1. bare GaN(10-10), surface N atom (bonded to 3 Ga, and to O of the adsorbate; 0.1 Å below the adsorbate-free surface's top heavy atom) beside intact adsorbed O3, coverage 1.01 per nm²: r2SCAN+rVV10 (remark: at best metastable, as a reacted form is lower) shortest bond length N-Ga 1.93 Å, longest bond length N-Ga 1.98 Å, bond length N-O (to the adsorbate) 1.44 Å